Calculated properties

When C on O's site next to N on O's site in monoclinic ZrO2 [P21/c] (charge +2, spin 1/2, on the O site with 3 Zr at a mean 2.09 Å and the O site with 3 Zr at a mean 2.09 Å, about C1 symmetry, nucleus: O with 4 Zr at 2.13 to 2.29 Å, 2.61 Å from the atom with the most spin) is calculated with r2SCAN on HSE06 geometries, the eQV_zz/h at the ¹⁷O nucleus is -0.91 MHz and the local spin population from Voronoi analysis is 0.020 electrons. When fluorine replacing oxygen complexed with titanium replacing hafnium in monoclinic hafnia (charge -1, spin 1, on the O site with 3 Hf at a mean 2.08 Å, about C1 symmetry, nucleus: O with 2 Hf at 1.98 to 2.06 Å and 1 Ti at 2.13 Å, 2.13 Å from the atom with the most spin) is calculated with HSE06 (remark: the sign means little, as η is near 1), the eQV_zz/h at the ¹⁷O nucleus is 0.40 MHz and the ηQ is 0.90. When Cl on O's site next to interstitial O in α-Al2O3 [R-3c] (charge 0, spin 1/2, about C1 symmetry, nucleus: O with 3 Al at 1.84 to 1.95 Å and 1 O at 1.86 Å, part of the defect and with the most spin) is calculated with r2SCAN on HSE06 geometries (remark: this charge is never the stable one), the eQV_zz/h at the ¹⁷O nucleus is -5.85 MHz and the local spin population from Voronoi analysis is 0.473 electrons.